[DFT-r2SCAN] Pt2AgTe3 in P-3m1, neutral Te vacancy, 36-atom cell, from the pure elements: formation energy = 2.56 eV
[optPBE-vdW] Pb3Cd5S6Te2 in Cm, neutral Pb vacancy (next to 1 S and 3 Te), 32-atom cell, from the pure elements (remark: doubtful: it includes the strain energy of another functional's geometry): formation energy = 1.24 eV
[r2SCAN+rVV10] Ba2SnTiO6 in Fm-3m, neutral O vacancy, 40-atom cell, from the pure elements (remark: doubtful: it includes the strain energy of another functional's geometry): formation energy = 4.69 eV
[DFT-r2SCAN] InGa₆As₅Sb₂ in Imm2, neutral arsenic monovacancy (site 5 of 5), relative to the pure elements, supercell of 28 atoms: formation energy = 3.23 eV
[DFT-r2SCAN] Ca₂MgCu₂ in P3̄m1, neutral nitrogen in an interstitial position, relative to the pure elements, supercell of 30 atoms (remark: doubtful): formation energy = -1.74 eV
[DFT-PBEsol] SrLaAuSTe₂ in Cmcm, neutral lanthanum antisite on the gold site, relative to the pure elements, supercell of 36 atoms: formation energy = 0.02 eV
[r2SCAN+D3(BJ)] In4Ga4SSe7 in Cm, neutral S-on-In antisite (site 3 of 4), 48-atom cell, from the pure elements: formation energy = 2.44 eV
[MS1] Cs₂Li₂ThSe₄ in C2/m, neutral selenium monovacancy (4-fold site), relative to the pure elements, supercell of 27 atoms (remark: doubtful: it includes the strain energy of another functional's geometry): formation energy = 4.69 eV